Relaxed structures from a DFT study of In on Si's site next to interstitial Cr in Si (Fd-3m)

They can include metastable forms and reference structures, such as a clean host or a free molecule. Learned potentials proposed many of the starting structures, and made any amorphous part.

A periodic cell (CrInSi215, charge +1, net moment 4 μB), relaxed in HSE06:
217
Lattice="16.3327 0 0 0 0 16.3327 0 -16.3327 0" pbc="T T T"
Si 6.19 -15.567 0.596
Si 3.266 -2.086 0.581
Si 8.89 -2.029 0.646
Si 0.647 -15.635 0.664
Si 11.579 -15.646 0.674
Si 3.387 -12.927 0.669
Si 8.864 -12.914 0.687
Si 14.283 -12.918 0.673
Si 0.681 -10.201 0.674
Si 6.123 -10.205 0.68
Si 11.567 -10.199 0.679
Si 3.404 -7.483 0.681
Si 8.839 -7.477 0.684
Si 14.29 -7.487 0.68
Si 0.665 -4.775 0.687
Si 11.567 -4.764 0.683
Si 6.121 -4.749 0.677
Si 14.282 -2.042 0.677
Si 4.633 -3.432 1.949
Si 7.594 -0.582 1.944
Si 4.761 -14.272 2.035
Si 10.245 -14.264 2.041
Si 15.631 -14.28 2.041
Si 2.039 -11.558 2.04
Si 7.483 -11.567 2.039
Si 12.936 -11.552 2.039
Si 4.764 -8.844 2.042
Si 10.202 -8.845 2.042
Si 15.652 -8.845 2.04
Si 2.033 -6.136 2.044
Si 12.929 -6.13 2.042
Si 10.212 -3.4 2.049
Si 15.636 -3.407 2.037
Si 1.968 -0.677 2.038
Si 12.929 -0.679 2.04
Si 7.479 -6.115 2.055
Cr 4.761 -0.735 2.097
Si 3.266 -15.551 3.446
Si 8.891 -15.617 3.391
Si 14.282 -15.648 3.403
Si 0.638 -12.888 3.388
Si 6.132 -12.932 3.412
Si 11.589 -12.908 3.404
Si 3.403 -10.203 3.402
Si 8.845 -10.209 3.405
Si 14.294 -10.2 3.4
Si 0.674 -7.492 3.405
Si 6.126 -7.488 3.406
Si 11.597 -7.519 3.402
Si 3.377 -4.769 3.408
Si 8.922 -4.834 3.412
Si 14.286 -4.771 3.405
Si 0.652 -2.055 3.416
Si 11.577 -2.044 3.405
In 6.369 -2.191 3.549
Si 7.498 -14.296 4.757
Si 12.927 -14.287 4.767
Si 1.954 -14.199 4.808
Si 4.763 -11.564 4.762
Si 10.209 -11.568 4.764
Si 15.635 -11.55 4.77
Si 12.943 -8.862 4.77
Si 2.042 -8.845 4.765
Si 7.488 -8.848 4.767
Si 10.26 -6.177 4.773
Si 4.77 -6.121 4.763
Si 15.649 -6.129 4.765
Si 2.023 -3.408 4.768
Si 12.932 -3.407 4.768
Si 10.212 -0.688 4.761
Si 15.636 -0.676 4.768
Si 4.632 -0.587 4.791
Si 7.706 -3.634 4.996
Si 0.665 -15.659 6.136
Si 11.567 -15.654 6.125
Si 6.121 -15.649 6.109
Si 3.41 -12.913 6.139
Si 8.848 -12.931 6.125
Si 14.289 -12.929 6.127
Si 0.681 -10.204 6.126
Si 6.127 -10.209 6.127
Si 11.571 -10.213 6.128
Si 3.405 -7.482 6.124
Si 8.854 -7.499 6.133
Si 14.294 -7.491 6.128
Si 0.672 -4.771 6.132
Si 11.581 -4.772 6.133
Si 3.378 -2.047 6.128
Si 14.286 -2.044 6.132
Si 6.132 -4.842 6.203
Si 8.922 -2.051 6.195
Si 4.768 -14.291 7.487
Si 10.206 -14.294 7.485
Si 15.646 -14.286 7.493
Si 2.038 -11.561 7.494
Si 7.488 -11.57 7.486
Si 12.929 -11.572 7.489
Si 10.214 -8.856 7.492
Si 4.764 -8.848 7.488
Si 15.654 -8.848 7.49
Si 7.494 -6.181 7.542
Si 2.042 -6.126 7.487
Si 12.938 -6.131 7.492
Si 4.771 -3.402 7.482
Si 10.26 -3.412 7.538
Si 15.649 -3.404 7.49
Si 2.033 -0.683 7.496
Si 7.479 -0.694 7.476
Si 12.929 -0.681 7.491
Si 3.404 -15.653 8.844
Si 8.839 -15.656 8.838
Si 14.29 -15.651 8.848
Si 0.68 -12.928 8.848
Si 6.126 -12.927 8.848
Si 11.568 -12.933 8.846
Si 3.402 -10.205 8.85
Si 14.291 -10.209 8.847
Si 0.682 -7.487 8.848
Si 11.571 -7.489 8.85
Si 3.405 -4.762 8.843
Si 6.126 -2.045 8.849
Si 8.85 -10.214 8.85
Si 6.125 -7.521 8.882
Si 8.854 -4.772 8.86
Si 14.294 -4.767 8.852
Si 0.675 -2.044 8.852
Si 11.597 -2.041 8.88
Si 2.043 -14.289 10.203
Si 7.485 -14.292 10.205
Si 12.929 -14.29 10.206
Si 4.763 -11.568 10.208
Si 10.211 -11.572 10.208
Si 15.651 -11.568 10.208
Si 7.492 -8.865 10.226
Si 2.041 -8.848 10.208
Si 12.931 -8.849 10.21
Si 4.764 -6.126 10.209
Si 10.214 -6.131 10.217
Si 15.654 -6.129 10.209
Si 2.042 -3.404 10.206
Si 7.488 -3.406 10.209
Si 12.943 -3.409 10.223
Si 4.764 -0.681 10.205
Si 10.202 -0.681 10.206
Si 15.653 -0.679 10.206
Si 6.123 -15.652 11.566
Si 11.567 -15.651 11.56
Si 0.681 -15.646 11.562
Si 3.399 -12.929 11.566
Si 8.847 -12.93 11.564
Si 14.289 -12.928 11.566
Si 0.679 -10.207 11.568
Si 6.123 -10.211 11.572
Si 11.569 -10.208 11.569
Si 3.402 -7.489 11.566
Si 8.85 -7.489 11.575
Si 14.291 -7.486 11.57
Si 0.681 -4.765 11.565
Si 6.127 -4.766 11.57
Si 11.571 -4.767 11.574
Si 3.403 -2.041 11.564
Si 8.845 -2.044 11.571
Si 14.295 -2.039 11.561
Si 4.763 -14.29 12.925
Si 10.214 -14.286 12.92
Si 15.651 -14.288 12.923
Si 2.041 -11.566 12.927
Si 7.491 -11.558 12.919
Si 12.93 -11.567 12.928
Si 4.763 -8.848 12.929
Si 10.211 -8.847 12.933
Si 15.651 -8.847 12.929
Si 2.038 -6.133 12.922
Si 7.488 -6.125 12.931
Si 12.929 -6.128 12.933
Si 4.763 -3.401 12.926
Si 10.209 -3.403 12.929
Si 15.635 -3.409 12.911
Si 2.039 -0.679 12.919
Si 7.482 -0.678 12.928
Si 12.936 -0.678 12.913
Si 0.639 -2.027 14.25
Si 8.864 -15.659 14.275
Si 3.387 -15.641 14.288
Si 14.284 -15.645 14.279
Si 0.673 -12.922 14.283
Si 6.116 -12.902 14.263
Si 11.567 -12.926 14.287
Si 3.399 -10.205 14.289
Si 8.847 -10.203 14.291
Si 14.289 -10.205 14.289
Si 0.68 -7.487 14.289
Si 6.126 -7.488 14.288
Si 11.568 -7.485 14.294
Si 3.41 -4.778 14.274
Si 8.848 -4.764 14.292
Si 14.289 -4.766 14.29
Si 6.132 -2.051 14.294
Si 11.589 -2.043 14.269
Si 2.025 -14.285 15.647
Si 12.931 -14.284 15.645
Si 7.531 -14.222 15.582
Si 10.214 -11.559 15.647
Si 15.651 -11.563 15.649
Si 2.043 -8.842 15.65
Si 15.646 -6.132 15.647
Si 1.955 -3.447 15.56
Si 12.927 -3.406 15.648
Si 4.761 -0.674 15.635
Si 10.245 -0.68 15.625
Si 15.631 -0.68 15.641
Si 4.763 -11.563 15.651
Si 7.485 -8.844 15.653
Si 12.929 -8.845 15.651
Si 4.768 -6.127 15.651
Si 10.206 -6.124 15.655
Si 7.497 -3.396 15.658

A periodic cell (CrInSi215, net moment 5 μB), relaxed in HSE06:
217
Lattice="16.3327 0 0 0 0 16.3327 0 -16.3327 0" pbc="T T T"
Si 6.192 -15.556 0.583
Si 3.305 -2.108 0.583
Si 11.571 -15.651 0.678
Si 0.671 -15.644 0.672
Si 3.395 -12.921 0.672
Si 8.865 -12.914 0.686
Si 14.288 -12.926 0.677
Si 0.677 -10.205 0.677
Si 6.125 -10.205 0.68
Si 11.571 -10.204 0.68
Si 3.401 -7.488 0.678
Si 8.843 -7.481 0.684
Si 14.287 -7.488 0.679
Si 0.665 -4.782 0.686
Si 6.11 -4.782 0.655
Si 11.564 -4.76 0.684
Si 8.865 -2.027 0.656
Si 14.288 -2.042 0.679
Si 4.761 -14.263 2.039
Si 10.231 -14.274 2.047
Si 15.644 -14.287 2.041
Si 2.038 -11.56 2.041
Si 7.486 -11.565 2.04
Si 12.935 -11.561 2.04
Si 15.645 -8.852 2.04
Si 4.764 -8.845 2.041
Si 10.209 -8.847 2.041
Si 2.024 -6.148 2.046
Si 7.481 -6.119 2.046
Si 12.93 -6.126 2.041
Si 4.676 -3.47 1.954
Si 10.203 -3.398 2.046
Si 15.648 -3.404 2.04
Si 2.012 -0.678 2.039
Cr 4.748 -0.665 2.026
Si 12.929 -0.681 2.041
Si 7.554 -0.594 1.954
Si 14.288 -15.652 3.403
Si 8.865 -15.628 3.388
Si 0.649 -12.899 3.395
Si 6.132 -12.926 3.409
Si 11.584 -12.916 3.403
Si 3.402 -10.205 3.403
Si 8.849 -10.207 3.404
Si 14.292 -10.208 3.401
Si 0.667 -7.5 3.403
Si 6.127 -7.488 3.404
Si 11.599 -7.516 3.402
Si 3.378 -4.782 3.387
Si 8.912 -4.828 3.412
Si 14.29 -4.766 3.404
Si 0.676 -2.049 3.409
Si 11.571 -2.044 3.404
Si 3.305 -15.554 3.47
In 6.274 -2.191 3.552
Si 7.486 -14.297 4.763
Si 12.929 -14.291 4.765
Si 1.968 -14.218 4.81
Si 4.763 -11.565 4.764
Si 10.209 -11.57 4.764
Si 15.639 -11.555 4.769
Si 12.945 -8.862 4.769
Si 2.041 -8.846 4.765
Si 7.488 -8.848 4.766
Si 10.256 -6.173 4.767
Si 4.769 -6.119 4.758
Si 15.653 -6.126 4.764
Si 2.047 -3.403 4.763
Si 12.931 -3.405 4.766
Si 10.203 -0.686 4.758
Si 15.648 -0.68 4.764
Si 4.676 -0.593 4.831
Si 7.688 -3.604 4.964
Si 0.664 -15.658 6.142
Si 11.564 -15.656 6.121
Si 6.11 -15.628 6.142
Si 3.408 -12.914 6.142
Si 8.845 -12.932 6.123
Si 14.288 -12.93 6.127
Si 0.681 -10.205 6.127
Si 6.126 -10.207 6.127
Si 11.571 -10.212 6.127
Si 3.407 -7.481 6.12
Si 8.853 -7.495 6.13
Si 14.295 -7.488 6.127
Si 0.682 -4.762 6.123
Si 11.578 -4.77 6.13
Si 3.378 -2.027 6.142
Si 14.29 -2.043 6.127
Si 6.135 -4.827 6.188
Si 8.911 -2.052 6.188
Si 4.769 -14.273 7.509
Si 10.206 -14.294 7.484
Si 15.644 -14.288 7.494
Si 2.038 -11.56 7.495
Si 7.487 -11.569 7.487
Si 12.929 -11.571 7.488
Si 10.212 -8.853 7.49
Si 4.764 -8.846 7.486
Si 15.654 -8.846 7.488
Si 7.49 -6.172 7.532
Si 2.044 -6.123 7.483
Si 12.936 -6.129 7.49
Si 4.769 -3.397 7.479
Si 10.256 -3.407 7.533
Si 15.653 -3.404 7.487
Si 2.024 -0.686 7.509
Si 7.481 -0.685 7.479
Si 12.93 -0.681 7.486
Si 3.401 -15.65 8.849
Si 8.843 -15.656 8.841
Si 14.287 -15.652 8.849
Si 0.68 -12.929 8.849
Si 11.568 -12.933 8.846
Si 3.403 -10.203 8.849
Si 8.85 -10.212 8.849
Si 14.292 -10.208 8.847
Si 0.684 -7.485 8.845
Si 11.571 -7.488 8.848
Si 3.407 -4.76 8.841
Si 14.295 -4.766 8.849
Si 6.127 -2.044 8.848
Si 6.126 -12.916 8.861
Si 6.126 -7.515 8.876
Si 8.853 -4.77 8.855
Si 0.667 -2.043 8.861
Si 11.599 -2.042 8.876
Si 2.04 -14.29 10.208
Si 7.488 -14.291 10.207
Si 12.929 -14.291 10.207
Si 4.763 -11.561 10.212
Si 10.211 -11.571 10.207
Si 15.652 -11.569 10.208
Si 7.491 -8.862 10.222
Si 2.041 -8.846 10.207
Si 12.931 -8.848 10.209
Si 4.764 -6.126 10.207
Si 10.212 -6.129 10.213
Si 15.654 -6.128 10.207
Si 2.041 -3.405 10.206
Si 7.488 -3.405 10.208
Si 12.945 -3.408 10.222
Si 4.764 -0.681 10.206
Si 10.209 -0.681 10.207
Si 15.645 -0.68 10.212
Si 6.125 -15.652 11.565
Si 11.571 -15.652 11.564
Si 0.677 -15.649 11.566
Si 3.4 -12.927 11.565
Si 8.849 -12.931 11.566
Si 14.29 -12.93 11.568
Si 0.68 -10.207 11.568
Si 6.124 -10.209 11.569
Si 11.569 -10.209 11.569
Si 3.403 -7.488 11.564
Si 8.85 -7.488 11.572
Si 14.292 -7.486 11.569
Si 0.681 -4.766 11.566
Si 6.126 -4.766 11.568
Si 11.571 -4.767 11.572
Si 3.402 -2.042 11.565
Si 8.849 -2.043 11.568
Si 14.292 -2.041 11.569
Si 4.763 -14.288 12.921
Si 10.217 -14.288 12.922
Si 15.651 -14.29 12.928
Si 2.041 -11.568 12.928
Si 7.491 -11.556 12.916
Si 12.931 -11.569 12.929
Si 4.763 -8.852 12.922
Si 10.211 -8.847 12.932
Si 15.652 -8.848 12.929
Si 2.039 -6.134 12.921
Si 7.487 -6.127 12.93
Si 12.929 -6.128 12.932
Si 4.763 -3.404 12.925
Si 10.209 -3.404 12.93
Si 15.639 -3.408 12.916
Si 2.038 -0.68 12.921
Si 7.486 -0.68 12.925
Si 12.935 -0.68 12.922
Si 8.865 -15.658 14.275
Si 3.395 -15.644 14.282
Si 14.288 -15.649 14.287
Si 0.677 -12.927 14.287
Si 6.118 -12.9 14.26
Si 11.571 -12.93 14.29
Si 3.4 -10.205 14.287
Si 8.849 -10.206 14.291
Si 14.29 -10.207 14.29
Si 0.68 -7.488 14.289
Si 6.126 -7.501 14.276
Si 11.568 -7.485 14.294
Si 3.409 -4.782 14.274
Si 8.845 -4.762 14.292
Si 14.289 -4.766 14.291
Si 0.65 -2.035 14.26
Si 6.132 -2.049 14.286
Si 11.584 -2.043 14.276
Si 2.038 -14.287 15.648
Si 7.532 -14.219 15.579
Si 4.763 -11.561 15.648
Si 10.217 -11.561 15.649
Si 4.769 -6.149 15.633
Si 15.644 -6.134 15.648
Si 1.969 -3.45 15.579
Si 4.761 -0.678 15.623
Si 10.232 -0.686 15.634
Si 15.644 -0.68 15.648
Si 12.93 -14.29 15.651
Si 15.651 -11.568 15.651
Si 2.041 -8.847 15.65
Si 7.488 -8.846 15.651
Si 12.929 -8.846 15.651
Si 10.206 -6.123 15.654
Si 7.486 -3.403 15.657
Si 12.929 -3.405 15.651
